Formula  Symmetry  Functional  Largest component of the Pockels tensor [pm/V]  Largest EO figure of merit n³r [pm/V]  Maximum n³r/ε with ε along the applied field [pm/V]
Cu2ZnZrS4  I-42m, No. 121  r2SCAN meta-GGA  3.94  92.2  8.17